B2GP-PLYP-D3(BJ)//ωB97X-D3(BJ) run on gas-phase dissociative ionization e⁻ + WO2H(OiPr) → WO2(OiPr) + H⁺ + 2 e⁻ (remark: not checked against measurements) finished: thermochemical reaction threshold ΔE(0 K) = 17.03 eV
r2SCAN-D4/SMD//B3LYP-D4 run on the aqueous cleavage of the Si-O bond of Si(CH2SiH3)(OH)2-OSiH3 (a cluster model of a low-k film or a silane's monolayer) by HF with H3O⁺, 3 further explicit waters, etchant at 1 mol/L, its parts already together, associative path (remark: this method missed its lab check) finished: maximum Gibbs energy rise from the reactants or any minimum to a later transition state at 25 °C = 70.8 kJ mol⁻¹, log10 of the pseudo-first-order Eyring rate constant per bond in s⁻¹ at 25 °C and 1 mol/L preassociated etchant = 0.4
HSE06 on r2SCAN geometries run on amorphous InGaZnO4, O atom (bonded to 2 Ga and 1 Zn at 1.87 to 2.00 Å), defect-free, quenched sample 1 (remark: such values missed their lab check; a learned potential made the glass) finished: ¹⁷O quadrupolar coupling constant C_Q = 5.64 MHz
scalar-relativistic r2SCAN run on isolated system of one neutral oxygen atom and one neutral titanium atom, lowest electronic state found, relative to the separate atoms (remark: not checked against measurements; r2SCAN's free Ti atom has a configuration that isn't the lowest in CCSD(T)) finished: interatomic potential energy U(r) at r = 1.3 Å = -3.510 eV, interatomic potential energy U(r) at r = 1.4 Å = -5.865 eV
PBE0-D3(BJ)//ωB97X-D3(BJ) run on gas-phase dissociation Sn(allyl)2 → Sn(allyl) + allyl (remark: not checked against measurements) finished: bond cleavage energy at 0 K = 1.71 eV
a mean-field microkinetic model on rev-vdW-DF2 (worse than guessing on published processes) run on thermal ALD cycle MoOCl₃ / purge / B₂H₆ / purge for Mo on Mo(110), doses: 10 Pa for 2 s then 100 Pa for 10 s, with 5 s purges (remark: this model missed its lab check; by-products leave only because the model's crowding weakens their binding; self-limited growth, with solid B2O3 favoured; the outcome rests on a by-product's vapour pressure, which is very unsure) finished: net Mo atom uptake per ALD cycle at 300 °C = 19 atoms/nm²
ωB97X-D3(BJ) run on gaseous InFI2, name: fluorodiiodoindium finished: ZPE correction = 0.082 eV
r2SCAN+rVV10 run on Hf(OiPr)4 adsorbed on α-cristobalite SiO2(101) with 2.4 OSiMe3 and 2.4 OH per nm², coverage 0.61 per nm², intact (remark: one of several forms of this termination) finished: shortest nonbonded Hf···H distance between adsorbate Hf and surface H = 3.08 Å, largest change in Hf-O bond length on adsorption = 0.024 Å
r2SCAN+rVV10 run on OH-terminated amorphous Al₂O₃ (7.2 OH nm⁻²), reaction O-H* + B2H6 → O-B2H5* + H2, 1.11 nm² cell (remark: this method missed its lab check on barriers; a higher saddle may lie on the way; includes a surface proton's move; one patch of a glass that a learned potential made; other bonds change too; the slab has a lower form) finished: activation energy Ea referenced to the adsorbed state = 0.82 eV
r2SCAN-D4//ωB97X-D3(BJ) run on gas-phase reaction HfCpCl3 + Si(OH)2(OSiH3)2 → Hf(OSi(OH)(OSiH3)2)Cl3 + CpH, second reactant: a molecular model of a geminal silanol; surface modeled: silica (remark: not checked against measurements; the new group bends back onto the metal, which a surface may not allow) finished: molar reaction enthalpy ΔrH at T = 298 K = -1.5 kJ mol⁻¹
transition-state theory on optB88-vdW//r2SCAN+rVV10 run on OH-terminated amorphous HfO₂ (6.7 OH nm⁻²), reaction [C11H19O2]* + HfCp(NMe2)3 → NMe2* + [C11H19O2]Hf(C5H5)(NMe2)2* (HfCp(NMe2)3 = (cyclopentadienyl)tris(dimethylamido)hafnium) at a full inhibitor layer of 2,2,6,6-tetramethyl-3,5-heptanedione (enol) (bound by Hthd + OH* → C11H19O2* + H2O; 1.7 per nm²), 1.19 nm² cell, gas at 10 Pa (remark: not checked against measurements; from a constrained structure, not a true saddle; one patch of a glass that a learned potential made; the final products' energy is unknown; with estimated vibrations) finished: log10 of the net rate per site in s⁻¹ at 150 °C, for this reaction in the absence of competing ones = -50.8, log10 of the net rate per site in s⁻¹ at 250 °C, for this reaction in the absence of competing ones = -42.4, log10 of the net rate per site in s⁻¹ at 350 °C, for this reaction in the absence of competing ones = -36.8
ωB97X-D3(BJ) run on gaseous BHFCl, name: chlorofluoroborane finished: net atomic charge of boron in the Hirshfeld scheme = 0.25 e, net atomic charge of hydrogen in the Hirshfeld scheme = -0.04 e, net atomic charge of fluorine in the Hirshfeld scheme = -0.14 e, net atomic charge of chlorine in the Hirshfeld scheme = -0.07 e